Calculations on Lu1 Mo1 O3 in P-1 (spin-unpolarized) with DFT (r2SCAN) yield an enthalpy of formation of -2.91 eV/atom.

Calculations on Al2 O5 Sr2 in P-3m1 with DFT (r2SCAN) yield an enthalpy of formation of -2.98 eV/atom.